DFT results

Sc$_{4}$CoGa$_{3}$ [Pmm2] by r²SCAN => theoretical density 4.999 g cm⁻³, mean distance to the closest neighbouring atom 2.659 Å, a 3.475 Å, b lattice parameter 4.154 Å, unit-cell edge length c 10.31 Å, mean Sc-site bond distance (CN = 7) 2.842 Å
FePd4Ni4 [C2/m] by SevenNet-l3i5 (machine-learned potential) => bulk modulus B 190 GPa
ZrTiV$_{3}$Pt [R3m] by PET-OMat-S (machine-learned potential) => formation enthalpy -0.39 eV/atom
EuSrTi$_{2}$O$_{6}$ [I-42m] by OFR2 (remark: doubtful: it includes the strain energy of another functional's geometry) => formation enthalpy -3.32 eV/atom
ScAgHfSe4 [Imma] by GGA-PBEsol => volume per atom 24.2 Å³/atom
SrIrRhO$_{6}$ [P-31c] by DFT-LDA (remark: doubtful: it includes the strain energy of another functional's geometry) => E − E(P312 ordering) 0.397 meV atom⁻¹
LaLuO3 [Pnma], -3.6% biaxial strain in the (100) plane by HSE06@PBE (remark: doubtful: a single step from semilocal orbitals may not be sound here) => calculated electronic band gap 7.16 eV; vs experiment: unstrained LaLuO3 (perovskite, Pnma): optical gap 5.6 eV
GaAl$_{2}$B$_{2}$P$_{5}$ [R3m] by PBEsol+D3(BJ) => calculated min. direct gap 0.928 eV
SbN$_{9}$ [R-3] by HSE06+D3 => calculated min. direct gap 3.932 eV
CaPbHgO$_{2}$Cl$_{2}$ [Cm] by MACE-MPA-0 (machine-learned potential) (remark: without LO-TO splitting) => highest-frequency Γ mode without LO–TO splitting 543 cm⁻¹
Fe$_{3}$CoPdCu [P3m1] by r²SCAN => magnetic moment 1.78 Bohr magnetons per atom
LaFe$_{2}$Pb [P6$_{3}$/mmc] by r²SCAN (remark: doubtful; without LO-TO splitting) => highest-frequency Γ mode without LO–TO splitting 214 cm⁻¹
Al7P2As4Sb [R3m], at 4 GPa by HSE => calculated electronic band gap 0.69 eV
ordered GaAs$_{0.5}$Sb$_{0.5}$ [Amm2] by r²SCAN => formation enthalpy -0.31 eV/atom
ZrNb2Ti3Ge2Si [Amm2], -1.2% biaxial strain in the (010) plane by GGA-PBEsol => average DOS within approximately ±0.2 eV of the Fermi level 0.367 states/eV per atom, ΔE vs. the undeformed cell 4.652 meV atom⁻¹, avg. in-plane stress (+ = tension) -3.786 GPa
Pd$_{3}$ZnO$_{6}$ [Cmmm] by GGA-PBEsol => median optical transition energy E$_{med}$ 2.338 eV
Ta$_{4}$Mn [I4/m] by GGA-PBEsol => volume per atom 16.3 Å³/atom
Li3MgO [Pm-3m] by GGA-PBEsol => formation enthalpy -0.82 eV/atom
ordered Zn$_{0.2}$Cd$_{0.2}$Hg$_{0.6}$S$_{0.4}$Te$_{0.6}$ [Pm] by r²SCAN => a 7.626 Å, b lattice parameter 4.384 Å, unit-cell edge length c 18.15 Å, theoretical density 6.785 g cm⁻³, mean distance to the closest neighbouring atom 2.615 Å, β (conventional cell) 98.32 deg
Sr$_{2}$ZrNbO$_{6}$ [I4/m] by GGA-PBEsol => formation enthalpy -3.13 eV/atom
ordered Sn$_{0.125}$Ge$_{0.875}$ [P-4m2] by GFN1-xTB (tight binding) => bulk modulus B 69 GPa
NpTe [Pm-3m] by GGA-PBEsol => magnetic moment 2.37 Bohr magnetons per atom
GaB$_{3}$P$_{2}$Sb$_{2}$ [Amm2] by r²SCAN => average DOS within approximately ±0.2 eV of the Fermi level 0.114 states/eV per atom
scheelite-type BaMoO$_{4}$ [I4$_{1}$/a], +1.5% uniaxial deformation along [100] by GGA-PBEsol => calculated electronic band gap 3.99 eV; vs experiment: unstrained BaMoO4 (scheelite, I41/a): optical gap 4.5 eV (powder, ball-milled 5 h at 500 rpm, crystallite size 24 nm, UV-Vis absorption)